compound & system & theory & remark & EB(N 1s) (adsorbate-free surface E_vac = 0, calibrated to one experimental line) [eV] \\
\hline
hydroxylated α-cristobalite SiO2(101) (single silanols, 4.9 OH/nm²) & N atom (in C6H19AlHfN3O2; bonded to 2 C and Hf; one of 3 alike) of the adsorbed product of the step Al-O-H* + Hf(NMe2)4 → Al-O-Hf(NMe2)3* + HNMe2 (earlier: AlMe3 monomer binds at O-H and loses Me as CH4, then H2O replaces the grafted group's Me with OH, releasing CH4 (twice)), surface coverage 0.61 nm⁻² & r2SCAN ΔSCF on r2SCAN+rVV10 geometries & its lab check passed, but had no case like this; the product may have lower forms & 403.34 \\